Simulation summary

formula & case & theory & shortest Hf-O distance (center to ligand) [Å] & longest Hf-O distance (center to ligand) [Å] & Hf-S distance [Å] & smallest O-Hf-O angle [degrees] & largest O-Hf-O angle [degrees] & smallest O-Hf-S angle [degrees] \\
\hline
gaseous Hf(OMe)4(SMe2) & name: (dimethyl sulfide)tetramethoxohafnium & ωB97X-D3(BJ) & 1.938 & 1.983 & 2.800 & 100 & 120 & 78 \\